Computed values

Within r²SCAN, interstitial H in a stack of monoclinic ZrO2(010) between TiN(001) electrodes with 5.5 more O per nm² (3.3 Å inside the electrode from interface 1, 9.2×10¹³ per cm²) (remark: one site in one model; only metastable here; not checked against measurements) is found to have an E_f(EF,electrode) relative to molecular H₂ of 2.21 eV.
interstitial F in a stack of monoclinic HfO2(010) between TiN(001) electrodes (2.0 Å from the electrode's outer plane at interface 1, 9.4×10¹³ per cm²) was studied in PBEsol (remark: one site in one model; the defect moves or rebonds away from this site; includes another atom's leaving its site; includes a wider rearrangement of the stack; not checked against measurements), where its E_f(EF,electrode) relative to molecular F₂ equals -4.95 eV.
Within r²SCAN, an O vacancy in an m-HfO₂(010) stack contacted on both sides by Pt(111) electrodes (in the m-HfO₂ dielectric, 6.3 Å from the terminating plane of the electrode at interface 2, first shell of 3 Hf, density per area 9.4×10¹³ cm⁻²) (remark: one site in one model; includes a wider rearrangement of the stack; a lone defect's would differ; not checked against measurements) is found to have an E_f(EF,electrode) relative to molecular O₂ of 5.03 eV, an oxygen scavenging energy of this site, with the O ending as an interstitial in the electrode interior (negative = favorable) of 6.12 eV and a ΔE_seg of O from this site to the nearer interface (negative = favourable) of 2.30 eV.
H on O's site in a stack of amorphous Al2O3 between Mo(110) electrodes with 6.2 more O per nm² (1.0 Å from the electrode's outer plane at interface 1, at a site bonded to 1 Al + 3 Mo, 8.9×10¹³ per cm²) was studied in LAK (remark: one site in one model; not checked against measurements), where its defect formation energy for electrons exchanged with the electrode Fermi level, with respect to H₂ and O₂ molecules equals 3.34 eV.
Within HSE06, interstitial O in a stack of monoclinic HfO₂(010) sandwiched between W(110) electrodes (separation of 1.6 Å from the electrode's top atomic plane facing interface 2, areal concentration 9.4×10¹³ cm⁻²) (remark: one site in one model; not checked against measurements) is found to have an E_f(EF,electrode) relative to molecular O₂ of -4.09 eV.
Within r²SCAN, Al on Ta's site in a stack of amorphous HfO2 between TaN(001) electrodes with 4.8 more O per nm² (in the electrode's outer plane at interface 1, at a site bonded to 5 N + 1 O, 8.0×10¹³ per cm²) (remark: one site in one model; not checked against measurements) is found to have a formation energy at the electrode's Fermi level (against fcc Al and bcc Ta) of -0.36 eV.
substitutional Al_Hf in a Mo(110)/m-HfO₂(010)/Mo(110) stack with 5.6 excess O atoms per nm² (in the m-HfO₂ dielectric, 3.3 Å from the terminating plane of the electrode at interface 1, first shell of 7 O, density per area 9.4×10¹³ cm⁻²) was studied in HSE06 (remark: one site in one model; includes another atom's leaving its site; a hybrid's energy for a metal is a doubtful reference; not checked against measurements), where its formation energy at the electrode's Fermi level, against fcc Al and hcp Hf equals 1.98 eV.
Within HSE06, Hf-site Al in the TiN(111)/o-phase Hf₀.₅Zr₀.₅O₂/TiN(111) capacitor enriched in O by 5.6 atoms/nm² (defect density 6.3×10¹³ cm⁻², site with O coordination number 7 in orthorhombic-phase Hf₀.₅Zr₀.₅O₂, 7.8 Å from the outer plane of the electrode at interface 1) (remark: one site in one model; run without spin; a hybrid's energy for a metal is a doubtful reference; not checked against measurements) is found to have a formation energy at the electrode's Fermi level, against fcc Al and hcp Hf of 1.11 eV.
Within HSE06, an O vacancy in a stack of orthorhombic Hf0.5Zr0.5O2 between W(001) electrodes with 6.0 more O per nm² (N = 7.5×10¹³ cm⁻², 2.1 Å from the electrode's outermost plane at interface 1, site with 1 W and 2 Zr bonds) (remark: one site in one model; not checked against measurements) is found to have an E_f(EF,electrode) relative to molecular O₂ of 4.41 eV, an oxygen scavenging energy of this site, with the O ending as an interstitial in the electrode interior (negative = favorable) of 4.69 eV and a ΔE_seg of O from this site to the nearer interface (negative = favourable) of 0.53 eV.
Within PBEsol, C_O in the TiN(001)/a-Ta₂O₅/TiN(001) stack with 5.2 excess O per nm² (interface 1, first electrode layer from the oxide, 1 tantalum and 1 titanium neighbours, N = 8.6×10¹³ cm⁻²) (remark: one site in one model; the defect moves or rebonds away from this site; includes a wider rearrangement of the stack; not checked against measurements) is found to have a formation energy E_form at the metal electrode's Fermi level (chemical potentials from graphite and the O₂ molecule) of 5.62 eV.
Al_Ta in the TaC(001)/m-HfO₂(001)/TaC(001) stack (interface 1, first electrode layer from the oxide, 5 carbon and 1 oxygen neighbours, N = 7.5×10¹³ cm⁻²) was studied in PBEsol (remark: one site in one model; includes another atom's leaving its site; not checked against measurements), where its formation energy at the electrode's Fermi level (against fcc Al and bcc Ta) equals 1.90 eV.
O_C in the Ti₃AlC(001)/m-HfO₂(001)/Ti₃AlC(001) stack (in the electrode, 2.1 Å from interface 1, coordinated by 6 Ti, 7.5×10¹³ cm⁻²) was studied in HSE06 (remark: one site in one model; run without spin; not checked against measurements), where its formation energy at the electrode's Fermi level (against O2 molecules and graphite) equals -2.82 eV.
Within HSE06, Ti_Al in the TiN(001)/a-Al₂O₃/TiN(001) stack (at interface 1, 2.0 Å from the electrode's outer plane, bonded to 4 O, 8.6×10¹³ per cm²) (remark: one site in one model; the defect moves or rebonds away from this site; includes a wider rearrangement of the stack; its own relaxation would lower it; far spins add noise; a hybrid's energy for a metal is a doubtful reference; not checked against measurements) is found to have a formation energy at the electrode's Fermi level (against hcp Ti and fcc Al) of 0.17 eV.
interstitial H in a stack of a-SiO₂ between Mo(110) electrodes, O-enriched by 1.8 per nm² (4.9 Å from the electrode surface plane at interface 1, inside amorphous SiO₂, 8.9×10¹³ cm⁻²) was studied in HSE06 (remark: one site in one model; includes a wider rearrangement of the stack; only one void was searched; not checked against measurements), where its E_f(EF,electrode) relative to molecular H₂ equals -1.32 eV.